Computed values

Task: estimate the DFT (r2SCAN) result for Y3Te3S [#214].
Answer: bulk modulus 47 GPa

Q: What does hybrid DFT (HSE06) give for CuSr2TeO6 [#87]?
A: The theoretical band gap is 3.53 eV.

Q: What does r2SCANh give for TiYSbO6 [#149]?
A: The theoretical least direct gap is 4.55 eV, the density is 5.28 g/cm³ and the energy above competing phases is 20 meV/atom.

Task: estimate the DFT (r2SCAN) result for the (100) surface of SrAg2In5 [Immm].
Answer: work function 3.98 eV

Q: What does Boltzmann transport with scattering in proportion to the density of states (r2SCAN's bands fitted to HSE06's, with spin-orbit coupling) give for ScSb3Te6 [#166] (temperature: 900, bands: hse06)?
A: The Seebeck coefficient without doping at 900 K, with scattering in proportion to the density of states is -216 μV/K.

Q: What does revTPSS give for ZnLa6Si2 [#189]?
A: The net moment is 0.00 μB/atom.

Q: What does r2SCAN+rVV10 give for Ag3SbSe4 [#121]?
A: The transmittance of daylight through a film 10 nm thick is 64 %, the plasmonic quality −ε1/ε2 at 633 nm is 0.00, the reflectance at 633 nm is 22 %, the contrast of the reflectance between polarisations at 633 nm is 0 points and the redness a* less yellowness b* is 7.0.

Task: estimate the hybrid DFT (HSE06) result for ZnAlBS4 [I-4].
Answer: theoretical band gap 4.06 eV